Calculated properties

Formula	Symmetry	System	Method	Remark	Result
amorphous multicomponent oxide with In, Ga and Zn cations in a mole ratio of 1:4:1	-	Zn atom (bonded to 5 O; 3.80 Å from the defect) at interstitial H (charge +1; as a hydroxyl; nearest metals Zn at 2.5 Å, Ga at 2.5 Å, Ga at 2.6 Å, Zn at 2.6 Å and Ga at 2.7 Å)	r²SCAN	such values missed their lab check; a learned potential made the glass; the sign means little, as η is near 1	C_Q (e²qQ/h) of ⁶⁷Zn 10.6 MHz; η_Q 0.92
hydroxylated (101) face of α-cristobalite SiO2 with 4.9 OH nm⁻² present as single silanols	-	band of the O-H stretch of weakly hydrogen-bonded OH bonded to Si (the 3rd highest in wavenumber of 3 such; one mode per cell) at the reacting site after the step Zr-O-H* + HfCl4 → Zr-O-HfCl3* + HCl (earlier: ZrCl4 binds at O-H and loses Cl as HCl, then H2O replaces the grafted group's Cl with OH, releasing HCl (three times)), 1.6 nm² supercell	r2SCAN+rVV10	such values missed their lab check in r2SCAN+rVV10; the product may have lower forms; rough for a hydrogen-bonded group	anharmonic wavenumber ν̃_anh (Morse approximation) 3427 cm^-1
decomposition of surface-bound BH3 to surface-bound BH2 and H on Ru(0001) with 11.8 coadsorbed O atoms per nm²	-	1.02 nm² surface supercell	harmonic transition-state theory on rev-vdW-DF2	this method missed its lab check on clean surfaces' barriers	log10 of the forward rate constant in s⁻¹ at 200 °C 12.2; log10 of the forward rate constant in s⁻¹ at 300 °C 12.4; log10 of the forward rate constant in s⁻¹ at 400 °C 12.6; log10 of the site-normalized backward rate constant in s⁻¹ at unit coverages, 300 °C 11.4
IGZO	-	recoiling O atom, layered, Ga/Zn-ordered structure, axes b < a < c, bonded to 1 Ga and 3 In, 182-atom cell at 0 K, kicked along [-1 0.76 0.51], 20° from pointing at a bonded neighbour, on a line that passes 0.8 Å from the In atom 2.1 Å ahead, one trajectory after a recoil of 29.7 eV	r2SCAN molecular dynamics	may be off, as a trajectory didn't conserve energy well; may depend on the k-points and the cell's size	E_pot(t = 312.67 fs) − E_pot(perfect crystal) 13.65 eV; E_pot(t = 470.16 fs) − E_pot(perfect crystal) 11.70 eV; E_pot(t = 702.66 fs) − E_pot(perfect crystal) 9.12 eV
the aqueous cleavage of the Si-C bond of Si(OH)2F-CH3 (a cluster model of a low-k organosilicate) by water (helped by ethylenediamine)	-	3 further explicit waters, etchant at 1 mol/L, associative path	B3LYP-D4/C-PCM	this method missed its lab check	G(top) − G(bottom) at 25 °C for the two points that set the ωB97M-V barrier 137.1 kJ mol⁻¹
LiNbO3	R3c	cleavage on the (10-10) plane, LiNbO3-type structure, a corrugated cut whose sides interlock by 0.24 Å, with O outermost on one side and Li and O on the other	r²SCAN	-	decohesion energy without relaxation at a separation of 1.05 Å beyond the equilibrium interplanar spacing 3.081 J m-2; decohesion energy without relaxation at a separation of 1.4 Å beyond the equilibrium interplanar spacing 3.911 J m-2; decohesion energy without relaxation at a separation of 1.9 Å beyond the equilibrium interplanar spacing 4.665 J m-2; decohesion energy without relaxation at a separation of 2.6 Å beyond the equilibrium interplanar spacing 5.173 J m-2; decohesion energy without relaxation at a separation of 3.6 Å beyond the equilibrium interplanar spacing 5.421 J m-2
polar orthorhombic (Pca21) HfO2 with Y on 12.5% of the cation sites and compensating vacancies on 3.12% of the O sites	-	clamped to the polar phase's (001) plane at -2% biaxial strain, in its own lowest orientation, one quasi-random Hf28Y4O62 cell	r2SCAN+rVV10	-	CN_eff(Y) 6.8; d_mean(Y), bond length 2.282 angstrom; CN_eff(Hf) 6.5; d_mean(Hf), bond length 2.119 angstrom; CN_eff(O) 3.4; d_mean(O), bond length 2.131 angstrom
the gas-phase protolysis SiH(OCH3)3 + H2 → SiH2(OCH3)2 + CH3OH	-	-	transition-state theory with Eckart tunneling on CCSD(T)//ωB97X-D3(BJ)	the same calculation in ωB97M-V missed its lab check on rates	log10(k_∞/cm³ molecule⁻¹ s⁻¹) at 100 °C -44.2; log10(k_∞/cm³ molecule⁻¹ s⁻¹) at 200 °C -37.6; log10(k_∞/cm³ molecule⁻¹ s⁻¹) at 300 °C -33.2; log10(k_∞/cm³ molecule⁻¹ s⁻¹) at 400 °C -30.1
P-for-Al substitution at the CSL interface of Al3Sc(111) and Ti-terminated TiN(111)	-	interfacial solute density of one atom per 0.87 nm², 1:4 surface cells in coincidence at 0°, TiN side strained by -3.4% and -3.4%	PBEsol	the same calculation in r2SCAN missed its lab check; an idealized interface, with no sites tried inside the TiN; the conductor would break within itself first	Rice-Wang strengthening energy per solute atom (positive = strengthening, negative = embrittling), solute remaining on the Al3Sc surface -0.47 eV
the reaction SiH3OCH3* → CH3O* + SiH3* on Si-terminated ZrSi2(021) (axes c < a < b)	-	-	RPBE//rev-vdW-DF2	-	transition-state energy relative to the gas-phase reactant 0.33 eV
silicon carbide	P6_3mc	In on Si's site at the C core of the Frank partial of vacancy type, 4H, 1/4[0001] Burgers vector, ⟨11-20⟩ line, (0001) fault, lowest core configuration found, one defect per 12.3 Å of dislocation line	r²SCAN	not checked against measurements	charge transition level ε(+1/0) at the dislocation core, relative to the bulk VBM 0.87 eV; charge transition level ε(0/-1) at the dislocation core, relative to the bulk VBM 1.26 eV; 0/-1 charge-state transition energy in the bulk crystal, away from the dislocation, referenced to the bulk valence band edge 0.22 eV
bare Si(100), with buckled dimers (p(2×2))	-	Si atom (in Cl2Si; bonded to 2 Cl, and to 2 Si of the surface) of the adsorbed product of the step SiCl3* → SiCl2* + Cl* (earlier: Si2Cl6 dissociates at its bond to SiCl3; SiCl3 = trichlorosilyl), coverage 0.85 per nm²	PBEsol ΔSCF on r2SCAN+rVV10 geometries	not checked against measurements; the product may have lower forms	Si 2p3/2 core-electron binding energy shift (ΔCEBE) relative to Si bound to 3 Cl and Si in an isolated Si2Cl6 molecule -2.93 eV
P21/c-phase ZrO2 with 3.12% of the cation sites taken by Al and 1.56% of the anion sites taken by H	-	zero stress, one Zr31AlO63H special quasirandom structure (SQS)	r2SCAN+rVV10	-	CN_eff(H) 2.4; d_mean(H), bond length 2.145 angstrom
HfF4(100)	-	ligand transfer F* + In(CH3)3 → CH3* + InF(CH3)2, which hands CH3 to a top Hf atom (originally bonded to 6 F), 1.52 nm² cell	ωB97M-V//r2SCAN+rVV10	not checked against measurements	binding energy of the reactant on the surface before reaction (negative if bound) -1.09 eV; energy of reaction between the separated reactants and the separated products 1.00 eV; reaction energy from the separated reactants to the adsorbed products, before desorption -1.17 eV; product desorption energy 2.17 eV
excess sulfur atom in a-MoN	-	single cell, highest barrier point of the minimum-energy percolating path, neighbor list N 1.64, Mo 2.30, 2.42, 2.44, 2.71, 2.72 Å, no zero-point correction	RPBE on rescaled r2SCAN geometries	not checked against measurements; a most stable site has a host atom moved to another place, and a lower one may have been missed; an unconverged hop may be higher; for H in metallic glasses such barriers are mostly above the measured ones; a learned potential made the glass	E_a for diffusion 3.43 eV
reaction SiF3-OSn(OH)3 + OH⁻ (aqueous Si–O cleavage, Sn silicate cluster model)	-	associative pathway, 3 additional explicit waters, etchant concentration 1 mol/L	B3LYP-D4/C-PCM	this method missed its lab check; the metal has fewer neighbors than in many solids, so may react far more easily than its film; the metal may hold too few waters; forms with a further bridge, which can be much lower, were left out	G(top) − G(bottom) at 25 °C for the two points that set the ωB97M-V barrier 26.8 kJ mol⁻¹